Task: estimate the r2SCAN+rVV10 with HSE06 band edges result for a rhombohedral Sr3V2O8(0001)/monoclinic In2Ge2O7(110) junction.
Answer: valence band offset (Sr3V2O8 relative to In2Ge2O7) 0.254 eV and conduction band offset (Sr3V2O8 relative to In2Ge2O7) 1.61 eV

Q: What does r2SCAN+rVV10 with HSE06 band edges give for a hexagonal Sc2O2S(0001)/orthorhombic CrSBr(001) junction?
A: The valence band offset (Sc2O2S relative to CrSBr) is 0.979 eV and the conduction band offset (Sc2O2S relative to CrSBr) is 2.49 eV.

Q: What does r2SCAN+rVV10 with HSE06 band edges give for a cubic RbCl(100)/orthorhombic K2S3(010) junction?
A: The valence band offset (RbCl relative to K2S3) is -3.00 eV and the conduction band offset (RbCl relative to K2S3) is 0.928 eV.

Q: What does r2SCAN+rVV10 with HSE06 band edges give for a cubic Ge(110)/cubic CdTe(110) junction?
A: The valence band offset (Ge relative to CdTe) is 1.19 eV and the conduction band offset (Ge relative to CdTe) is 0.566 eV.
As measured, the interface of Ge with CdTe has a valence band offset of 0.85 eV (in size, amorphous Ge on cleaved CdTe, photoemission) and a conduction band offset of 0.08 eV (in size, amorphous Ge on cleaved CdTe, photoemission).

Q: What does r2SCAN+rVV10 with HSE06 band edges give for a cubic CaF2(110)/cubic Cu3TaSe4(110) junction?
A: The valence band offset (CaF2 relative to Cu3TaSe4) is -4.17 eV and the conduction band offset (CaF2 relative to Cu3TaSe4) is 2.93 eV.

Task: estimate the r2SCAN+rVV10 with HSE06 band edges result for a rhombohedral CuAlO2(01-12)/cubic CuBr(110) junction.
Answer: valence band offset (CuAlO2 relative to CuBr) -0.594 eV and conduction band offset (CuAlO2 relative to CuBr) 0.716 eV

Q: What does r2SCAN+rVV10 with HSE06 band edges give for a cubic BN(110)/cubic Y2O3(110) junction?
A: The valence band offset (BN relative to Y2O3) is 1.14 eV and the conduction band offset (BN relative to Y2O3) is 1.25 eV.

Q: What does r2SCAN+rVV10 with HSE06 band edges give for a cubic CaSe(100)/rhombohedral KHoS2(0001) junction, fit 2 (remark: 4f levels left out)?
A: The valence band offset (CaSe relative to KHoS2) is -2.21 eV and the conduction band offset (CaSe relative to KHoS2) is -2.55 eV.

Q: What does r2SCAN+rVV10 with HSE06 band edges give for a cubic SrCl2(110)/rhombohedral KDyS2(10-14) junction (remark: 4f levels left out)?
A: The valence band offset (SrCl2 relative to KDyS2) is -2.32 eV and the conduction band offset (SrCl2 relative to KDyS2) is 1.17 eV.

Q: What does r2SCAN+rVV10 with HSE06 band edges give for a tetragonal BaHfN2(001)/tetragonal Ba2ZnN2(001) junction?
A: The valence band offset (BaHfN2 relative to Ba2ZnN2) is -0.431 eV and the conduction band offset (BaHfN2 relative to Ba2ZnN2) is 0.528 eV.

Q: What does r2SCAN+rVV10 with HSE06 band edges give for an orthorhombic Ta3N5(001)/rhombohedral CaPtF6(01-12) junction?
A: The valence band offset (Ta3N5 relative to CaPtF6) is 2.55 eV and the conduction band offset (Ta3N5 relative to CaPtF6) is 0.137 eV.

Q: What does r2SCAN+rVV10 with HSE06 band edges give for a tetragonal MgF2(100)/tetragonal Ba2SnO4(001) junction?
A: The valence band offset (MgF2 relative to Ba2SnO4) is -4.52 eV and the conduction band offset (MgF2 relative to Ba2SnO4) is 0.689 eV.

Q: What does r2SCAN+rVV10 with HSE06 band edges give for a cubic SrCl2(111)/tetragonal SeO2(100) junction?
A: The valence band offset (SrCl2 relative to SeO2) is 1.14 eV and the conduction band offset (SrCl2 relative to SeO2) is 2.77 eV.

Task: estimate the r2SCAN+rVV10 with HSE06 band edges result for a cubic NaCl(100)/tetragonal CdSnAs2(100) junction.
Answer: valence band offset (NaCl relative to CdSnAs2) -2.58 eV and conduction band offset (NaCl relative to CdSnAs2) 3.92 eV

Task: estimate the r2SCAN+rVV10 with HSE06 band edges result for a cubic La2Hf2O7(110)/orthorhombic NdGaO3(100) junction (remark: 4f levels left out).
Answer: valence band offset (La2Hf2O7 relative to NdGaO3) 0.413 eV and conduction band offset (La2Hf2O7 relative to NdGaO3) 0.642 eV

Q: What does r2SCAN+rVV10 with HSE06 band edges give for a cubic SrF2(111)/trigonal SrSb2O6(11-20) junction?
A: The valence band offset (SrF2 relative to SrSb2O6) is -1.67 eV and the conduction band offset (SrF2 relative to SrSb2O6) is 2.54 eV.